Calculated properties

- MgScAlO4 (R3m), at 2 GPa: PBEsol change in volume -1.111 %
- MgLaScO4 (I4mm, #107), at 2 GPa: PBEsol change in volume -1.427 %